Calculated properties

crystal, space group, system, method, conduction-band effective mass [m₀]
BiNbO4 (bismuth niobate), Cmmm, -, optB88-vdW, 0.57
ordered Sc0.6Al0.4N, C2/m, -, PBEsol, 0.30
Sc2LuAlO6, P-6m2, -, vdW-DF-cx, 0.58
Ga1 In1 O6 Sc2, P-3m1, -, PBEsol, 0.29
W2Mo2S3Se5, P3m1, -, GFN1-xTB (tight binding), 0.96
wurtzite magnesium telluride, P63mc, +0.5% (0001) biaxial strain, PBE, 0.17
Cu7 In1 O4, P2/m, -1.5% (100) biaxial strain, PBE, 0.23
Se1 Te1 W1, P-6m2, -, rev-vdW-DF2, 0.46